Simulation summary

bare Ru(0001), bis(1-dimethylamino-2-propoxo)copper adsorbed, 1.57 nm² cell
functional: transition-state theory on rev-vdW-DF2//r²SCAN+rVV10
remark: this method missed its lab check on desorption; the adsorbed molecule has a nearly broken bond
Arrhenius activation energy of molecular desorption at 250 °C: 4.04 eV
log10(k_des/s⁻¹) for molecular desorption at 150 °C: -28.9
log10(k_des/s⁻¹) for molecular desorption at 250 °C: -19.7
log10(k_des/s⁻¹) for molecular desorption at 350 °C: -13.4
log10(k_des/s⁻¹) for molecular desorption at 450 °C: -8.9